First-principles data

[HISS] interstitial H in amorphous Ga-Zn oxide (Ga:Zn = 1:5), 150-atom sample no. 7, Fermi level at the conduction band minimum, against ½H2 (remark: a learned potential made the glass; not checked against measurements): formation energy at the most stable site in charge state -1 (hydride only at charge -1) = -0.30 eV
[HSE06 ΔSCF on r2SCAN+rVV10 geometries] anatase TiO2(001) hydroxylated to 4.7 terminal OH groups/nm², surface Ti atom (bonded to 5 O, and to O of the adsorbate; 1.5 Å below the adsorbate-free surface's top heavy atom) beside the adsorbed product of the step O-TiCl3* + H2O → O-TiCl2(OH)* + HCl (earlier: TiCl4 binds at O-H and loses Cl as HCl), adsorbate coverage of 0.78 per nm² (remark: its lab check passed, but had no case like this; the real surface's full reconstruction is left out; the product may have lower forms; less sure for a transition metal in a compound): XPS chemical shift of Ti 2p3/2 from the substrate component = 0.11 eV
[ωB97X-D3(BJ)] the transition state of the gas-phase protolysis MoOCl2F2 + HF → MoOClF3 + HCl, singlet path: absolute value of the imaginary frequency = 468 1/cm, net Hirshfeld charge on the first reactant moiety = 0.04 e
[r²SCAN] In-Ga-Zn oxide (amorphous, 2:1:3 metal atomic ratio), O atom (of a hydroxyl; neighbours Zn at 2.06 Å (which has 4 O), In at 2.28 Å (5 O), In at 2.38 Å (5 O); H at 0.981 Å; 0.98 Å from the defect) at interstitial H (charge +1; as a hydroxyl; nearest metals Zn at 2.4 Å, In at 2.7 Å, In at 2.7 Å, Zn at 2.9 Å and Zn at 3.0 Å) (remark: not checked against measurements; a learned potential made the glass; without the cell's charged background, about 0.2 eV higher per unit of positive charge; with the core hole its sign may differ): initial-state oxygen 1s core-electron binding energy minus its mean value in the film without defects = 0.95 eV, defect-induced initial-state shift in the O 1s binding energy of the same atom = 1.10 eV